First-principles data

Formula	Symmetry	Case	Theory	Remark	Result
nitrogen incorporated in place of oxygen in an amorphous In-Zn-O network (In-to-Zn ratio of 1 to 2)	-	site: O, original bond lengths: O–Zn 1.95 and 1.98 Å, O–In 2.17 and 2.28 Å	r²SCAN	a learned potential made the glass; not checked against measurements, and a related check on crystals missed; one site in one model; in a larger cell the conduction band may take its electrons	transition level ε(+/-) measured from the VBM 0.72 eV
sinoite (Si2ON2)	-	gold incorporated on the silicon sublattice	G0W0@r2SCAN + r2SCAN relaxation energies	spin-orbit coupling matters here, and is left out; less sure for a partly filled d or f shell; the host's gap may be too narrow; a doubtful quasiparticle; not converged with the cell's size; not checked against measurements	transition level ε(0/-) measured from the VBM 2.52 eV
Hf-substitutional Y in freestanding ML 1T-HfS2	-	-	r2SCAN+rVV10	a shallow level, mostly set by the cell's size; depends on the cell's size; such values missed their lab check	transition level ε(0/-) measured from the VBM 0.22 eV; transition level ε(0/-) measured down from the CBM 1.40 eV; (0/-1) charge transition level relative to the vacuum level -6.49 eV
rutile SnO2	P42/mnm	F on O's site next to a vacancy of O, in its lowest form at each charge	DD-r2SCAN	the pair may not be bound; its two charges lie on unlike sites or axes; not checked against measurements	transition level ε(3+/+) measured from the VBM 2.56 eV; d(E_T − E_V)/dp, +3/+1 level 0 meV/GPa; pressure coefficient of E_C − ε(+3/+1) 53 meV/GPa
w-AlN	-	zinc–hydrogen defect pair (Zn_Al–H_i), energetically preferred configuration in each charge state	HSEsol	not checked against measurements	transition level ε(+/0) measured from the VBM 0.06 eV; d(E_T − E_V)/dp, +1/0 level -2 meV/GPa; pressure coefficient of E_C − ε(+1/0) 45 meV/GPa
beta-MoSi2	P6222	interstitial F	r2SCAN with HSE06 band edges	an unsure finite-size correction; a lower state may be missing; this method missed its lab check	transition level ε(+/-) measured from the VBM 0.21 eV; transition level ε(+/-) measured down from the CBM 0.32 eV
beta-Ga2O3	C2/m	chromium incorporated on the gallium sublattice, Ga site in a shell of 6 O, mean radius 2.00 Å, charge states +2 and +1 with net moments of 1 μB and 2 μB respectively, the +2 state being metastable	HISS	may be a broken-symmetry spin state; this method missed its lab check	transition level ε(2+/+) measured from the VBM 0.52 eV; transition level ε(2+/+) measured down from the CBM 4.87 eV
In-doped puckered SnS monolayer, In on the Sn sublattice, free-standing	-	-	dielectric-dependent range-separated hybrid r2SCAN	such values missed their lab check	transition level ε(+/-) measured from the VBM 1.44 eV; transition level ε(+/-) measured down from the CBM 1.64 eV; (+1/-1) charge transition level relative to the vacuum level -4.23 eV
W-site Ge in free-standing 2H-WS2 single layer	-	-	r2SCAN+rVV10	such values missed their lab check	transition level ε(-/2-) measured from the VBM 1.94 eV; transition level ε(-/2-) measured down from the CBM 0.04 eV; (-1/-2) charge transition level relative to the vacuum level -4.01 eV
monoclinic As2Se3	P21/c	In on As's site, on the 4e site with 3 Se neighbours at a mean 2.42 Å	HSE	a charge may not be stable; a lower state may be missing	transition level ε(-/2-) measured from the VBM 1.93 eV; transition level ε(-/2-) measured down from the CBM 0.12 eV
α-quartz SiO2	-	tin incorporated on the silicon sublattice	G0W0@r2SCAN + r2SCAN relaxation energies	a charge may not be stable; the host's gap may be too narrow; not converged with the cell's size; not checked against measurements	transition level ε(0/-) measured from the VBM 7.36 eV; transition level ε(-/2-) measured from the VBM 7.27 eV
zinc blende BN	-	carbon incorporated on the nitrogen sublattice, energetically preferred configuration in each charge state	DD-r2SCAN	not checked against measurements	transition level ε(+/0) measured from the VBM 0.55 eV; d(E_T − E_V)/dp, +1/0 level -7 meV/GPa; pressure coefficient of E_C − ε(+1/0) 11 meV/GPa
monoclinic HfO2	P21/c	interstitial Mo, net spin 0 μB at charge +6 and 1 μB at charge +5	HISS	an unsure charge correction; the host itself traps this carrier about as well; this method missed its lab check	transition level ε(6+/5+) measured from the VBM 0.50 eV; transition level ε(6+/5+) measured down from the CBM 6.08 eV
zircon-type HfSiO4	-	arsenic incorporated on the hafnium sublattice	r2SCAN with HSE06 band edges	may be too deep; the host's gap may be too narrow; this method missed its lab check	transition level ε(-/2-) measured from the VBM 6.09 eV; transition level ε(-/2-) measured down from the CBM 1.16 eV; transition level ε(2-/3-) measured from the VBM 6.40 eV; transition level ε(2-/3-) measured down from the CBM 0.84 eV
zinc blende InAs	F-43m	germanium incorporated on the indium sublattice	r2SCAN+rVV10 with HSE06 band edges + a hydrogenic model with r2SCAN's band mass	spin-orbit coupling matters here, and is left out; this method missed its lab check	transition level ε(+/0) measured from the VBM 0.42 eV; transition level ε(+/0) measured down from the CBM 0.00 eV
macedonite (PbTiO3)	-	magnesium in an interstitial position	r2SCAN with HSE06 band edges + a polaron self-interaction correction	a lower state may be missing; the host's gap is unsure	transition level ε(2+/+) measured from the VBM 2.83 eV; transition level ε(2+/+) measured down from the CBM 0.22 eV